rock-salt MgO, Cu on the Mg site, ground-state configuration in each charge state | HSE06 (remark: the supercell may bias an open shell's anisotropy; not checked against measurements) | change in formation energy per unit tensile biaxial strain in the (001) plane for charge state +1 with the Fermi level at the valence band maximum: 19 meV/% | slope of defect formation energy vs. tensile strain, uniaxial stress along [110], charge +1, Fermi level at the valence band edge: 9 meV/%